| crystal | system | method | remark | result |
|---|---|---|---|---|
| the gas-phase silylation Al(CH3CH(CH3)O)(CH3)2 + SiH4 → Al(CH3CH(CH3)O)(SiH3)(CH3) + CH4 | - | transition-state theory with Eckart tunneling on r2SCAN-D4//ωB97X-D3(BJ) | not checked against measurements | log10 rate constant (cm3 molecule-1 s-1, 100 °C, high-P limit) -30.5; log10 rate constant (cm3 molecule-1 s-1, 200 °C, high-P limit) -27.0; log10 rate constant (cm3 molecule-1 s-1, 300 °C, high-P limit) -24.7; log10 rate constant (cm3 molecule-1 s-1, 400 °C, high-P limit) -23.0 |
| gas-phase protolysis Ru(C2H5)Cp(CO)2 + CH3CH(CH3)OH → Ru(CH3CH(CH3)O)Cp(CO)2 + C2H6 | - | transition-state theory with Eckart tunneling on r2SCAN-D4//ωB97X-D3(BJ) | the same calculation in ωB97M-V missed its lab check on rates | log10 rate constant (cm3 molecule-1 s-1, 100 °C, high-P limit) -41.1; log10 rate constant (cm3 molecule-1 s-1, 200 °C, high-P limit) -35.9; log10 rate constant (cm3 molecule-1 s-1, 300 °C, high-P limit) -32.4; log10 rate constant (cm3 molecule-1 s-1, 400 °C, high-P limit) -29.9 |
| GeH3 + H2 abstraction channel of the gas-phase H + GeH4 reaction | - | transition-state theory with Eckart tunneling on PBE0-D3(BJ)//ωB97X-D3(BJ) | - | log10 rate constant (cm3 molecule-1 s-1, 100 °C, high-P limit) -10.0; log10 rate constant (cm3 molecule-1 s-1, 200 °C, high-P limit) -9.9; log10 rate constant (cm3 molecule-1 s-1, 300 °C, high-P limit) -9.8; log10 rate constant (cm3 molecule-1 s-1, 400 °C, high-P limit) -9.7 |
| the gas-phase reaction Si(CH3)3(N(CH3)2) + cyclo[CH2SiH2CH2SiH2] → Si(CH3)3(CH2SiH2CH2SiH2N(CH3)2) | second reactant: a molecular model of a carbosilane ring of two Si; surface modeled: a low-k organosilicate | transition-state theory with Eckart tunneling on ωB97M-V//ωB97X-D3(BJ) | not checked against measurements | log10 rate constant (cm3 molecule-1 s-1, 100 °C, high-P limit) -36.1; log10 rate constant (cm3 molecule-1 s-1, 200 °C, high-P limit) -32.0; log10 rate constant (cm3 molecule-1 s-1, 300 °C, high-P limit) -29.4; log10 rate constant (cm3 molecule-1 s-1, 400 °C, high-P limit) -27.4 |
| gas-phase oxidative addition Rh(MeCp) + H2O → RhH(MeCp)(OH) | - | transition-state theory with Eckart tunneling on r2SCAN-D4//ωB97X-D3(BJ) | the same calculation in ωB97M-V missed its lab check on rates; needs a change of spin, so may be far slower; may be far slower at low pressure | log10 k_HPL (singlet pathway, T = 100 °C, k in cm³/molecule/s) -11.6; log10 k_HPL (singlet pathway, T = 200 °C, k in cm³/molecule/s) -12.0; log10 k_HPL (singlet pathway, T = 300 °C, k in cm³/molecule/s) -12.3; log10 k_HPL (singlet pathway, T = 400 °C, k in cm³/molecule/s) -12.4 |
| gas-phase reaction SiCl3(CH2CH2CH3) + Si(OCH3)(OSiH3)3 → Si(OSiH3)3(OSiCl2(CH2CH2CH3)) + CH3Cl | second reactant: a molecular model of a methoxy group; surface modeled: silica | transition-state theory with Eckart tunneling on PBE0-D3(BJ)//ωB97X-D3(BJ) | not checked against measurements | log10 rate constant (cm3 molecule-1 s-1, 100 °C, high-P limit) -50.5; log10 rate constant (cm3 molecule-1 s-1, 200 °C, high-P limit) -43.5; log10 rate constant (cm3 molecule-1 s-1, 300 °C, high-P limit) -38.8; log10 rate constant (cm3 molecule-1 s-1, 400 °C, high-P limit) -35.5 |
| gas-phase reaction HfCp2Cl2 + SiH(OSiH3)3 → Hf(Si(OSiH3)3)CpCl2 + CpH | second reactant: a molecular model of a hydride; surface modeled: silica | transition-state theory with Eckart tunneling on PW6B95-D3(BJ)//ωB97X-D3(BJ) | not checked against measurements | log10 rate constant (cm3 molecule-1 s-1, 100 °C, high-P limit) -47.9; log10 rate constant (cm3 molecule-1 s-1, 200 °C, high-P limit) -41.3; log10 rate constant (cm3 molecule-1 s-1, 300 °C, high-P limit) -36.9; log10 rate constant (cm3 molecule-1 s-1, 400 °C, high-P limit) -33.8 |
| gas-phase reaction Hf(CH3O)(MeCp)2(CH3) + Si(NH2)4 → Hf(NHSi(NH2)3)(CH3O)(MeCp)(CH3) + MeCpH | second reactant: a molecular model of an amino group; surface modeled: silicon nitride; MeCpH: 1-methylcyclopentadiene | transition-state theory with Eckart tunneling on PW6B95-D3(BJ)//ωB97X-D3(BJ) | not checked against measurements; another of the model's groups binds in the highest saddle, which may lie too low | log10 rate constant (cm3 molecule-1 s-1, 100 °C, high-P limit) -27.8; log10 rate constant (cm3 molecule-1 s-1, 200 °C, high-P limit) -25.6; log10 rate constant (cm3 molecule-1 s-1, 300 °C, high-P limit) -24.0; log10 rate constant (cm3 molecule-1 s-1, 400 °C, high-P limit) -22.9 |
| the gas-phase ligand exchange Al(CH3CH(CH3)O)(CH3)2 + Si2H6 → AlH(CH3CH(CH3)O)(CH3) + CH3SiH2SiH3 | - | transition-state theory with Eckart tunneling on ωB97M-V//ωB97X-D3(BJ) | not checked against measurements | log10 rate constant (cm3 molecule-1 s-1, 100 °C, high-P limit) -30.8; log10 rate constant (cm3 molecule-1 s-1, 200 °C, high-P limit) -27.7; log10 rate constant (cm3 molecule-1 s-1, 300 °C, high-P limit) -25.7; log10 rate constant (cm3 molecule-1 s-1, 400 °C, high-P limit) -24.2 |
| the gas-phase protolysis Ti(CH3)Cl3 + HCl → TiCl4 + CH4 | - | transition-state theory with Eckart tunneling on PW6B95-D3(BJ)//ωB97X-D3(BJ) | the same calculation in ωB97M-V missed its lab check on rates | log10 rate constant (cm3 molecule-1 s-1, 100 °C, high-P limit) -21.1; log10 rate constant (cm3 molecule-1 s-1, 200 °C, high-P limit) -19.5; log10 rate constant (cm3 molecule-1 s-1, 300 °C, high-P limit) -18.4; log10 rate constant (cm3 molecule-1 s-1, 400 °C, high-P limit) -17.7 |
| the gas-phase protolysis Rh(C2H4)2(acac) + HCOOH → Rh(C2H4)2(HCOO) + Hacac | Hacac: acetylacetone (enol), acac: acetylacetonate | transition-state theory with Eckart tunneling on ωB97M-V//ωB97X-D3(BJ) | this method missed its lab check on rates | log10 rate constant (cm3 molecule-1 s-1, 100 °C, high-P limit) -14.6; log10 rate constant (cm3 molecule-1 s-1, 200 °C, high-P limit) -14.3; log10 rate constant (cm3 molecule-1 s-1, 300 °C, high-P limit) -14.3; log10 rate constant (cm3 molecule-1 s-1, 400 °C, high-P limit) -14.3 |
| gas-phase ligand exchange between ZrCl4 and Si2H6 to form ZrHCl3 and SiH3SiH2Cl | - | transition-state theory with Eckart tunneling on CCSD(T)//ωB97X-D3(BJ) | not checked against measurements; its basis overbinds saddles with such heavy atoms, so the barrier is probably too low | log10 rate constant (cm3 molecule-1 s-1, 100 °C, high-P limit) -30.6; log10 rate constant (cm3 molecule-1 s-1, 200 °C, high-P limit) -27.1; log10 rate constant (cm3 molecule-1 s-1, 300 °C, high-P limit) -24.9; log10 rate constant (cm3 molecule-1 s-1, 400 °C, high-P limit) -23.3 |
| gas-phase reaction Si(CH3)3(NHSi(CH3)3) + cyclo[OSiH2OSiH2OSiH2] → Si(CH3)3(NHSiH2OSiH2OSiH2OSi(CH3)3) | second reactant: a molecular model of a siloxane ring of three Si; surface modeled: silica | transition-state theory with Eckart tunneling on r2SCAN-D4//ωB97X-D3(BJ) | not checked against measurements | log10 rate constant (cm3 molecule-1 s-1, 100 °C, high-P limit) -32.9; log10 rate constant (cm3 molecule-1 s-1, 200 °C, high-P limit) -29.6; log10 rate constant (cm3 molecule-1 s-1, 300 °C, high-P limit) -27.4; log10 rate constant (cm3 molecule-1 s-1, 400 °C, high-P limit) -25.8 |
| reaction of WOCl4 with SiHCl3 to form WO(SiCl3)Cl3 and HCl in the gas phase | - | transition-state theory with Eckart tunneling on CCSD(T)//ωB97X-D3(BJ) | not checked against measurements; its basis overbinds saddles with such heavy atoms, so the barrier is probably too low | log10 rate constant (cm3 molecule-1 s-1, 100 °C, high-P limit) -36.5; log10 rate constant (cm3 molecule-1 s-1, 200 °C, high-P limit) -32.0; log10 rate constant (cm3 molecule-1 s-1, 300 °C, high-P limit) -29.0; log10 rate constant (cm3 molecule-1 s-1, 400 °C, high-P limit) -26.9 |
| the gas-phase silylation Co(CH2CHCH2)(CO)3 + Si2H6 → Co(SiH3)(CO)3 + SiH3CH2CHCH2 | - | transition-state theory with Eckart tunneling on PBE0-D3(BJ)//ωB97X-D3(BJ) | not checked against measurements; part of the path wasn't followed, so the barrier may be higher | log10 rate constant (cm3 molecule-1 s-1, 100 °C, high-P limit) -26.5; log10 rate constant (cm3 molecule-1 s-1, 200 °C, high-P limit) -24.0; log10 rate constant (cm3 molecule-1 s-1, 300 °C, high-P limit) -22.4; log10 rate constant (cm3 molecule-1 s-1, 400 °C, high-P limit) -21.2 |
| the gas-phase reaction Ti(N(CH3)2)4 + SiH(NH2)3 → TiH(N(CH3)2)3 + Si(NH2)3(N(CH3)2) | second reactant: a molecular model of a hydride on nitride; surface modeled: silicon nitride | transition-state theory with Eckart tunneling on r2SCAN-D4//ωB97X-D3(BJ) | not checked against measurements | log10 rate constant (cm3 molecule-1 s-1, 100 °C, high-P limit) -24.7; log10 rate constant (cm3 molecule-1 s-1, 200 °C, high-P limit) -22.9; log10 rate constant (cm3 molecule-1 s-1, 300 °C, high-P limit) -21.7; log10 rate constant (cm3 molecule-1 s-1, 400 °C, high-P limit) -20.8 |